{"formula": "TiTaN₂", "sg": "#141", "case": "vacancy-mediated beryllium diffusion, ordered alloy, substitutional on the N site, paired with a N vacancy", "xc": "optB86b-vdW on r²SCAN geometries", "remark": "the same calculation in r2SCAN missed its lab check; diffusion in real samples may be far faster", "diffusion activation energy at the equilibrium vacancy concentration, N₂ reference [eV]": 4.45}
{"formula": "In vacancy close to the interface between HfO₂ and the In-terminated InAs(001) surface", "case": "3.5 Å into the InAs from interface 2, the lower cation-terminated (001) face of InAs against HfO2, at a site bonded to 4 As", "xc": "HSE06", "remark": "one site in one model; one charge is only metastable; a nearby site is lower; a lower state of another sort isn't counted; not converged with the cell's size; this method missed its lab check; includes rebonding", "mass-weighted displacement ΔQ between charge states -1 and -3 [amu^½ Å]": 21.7}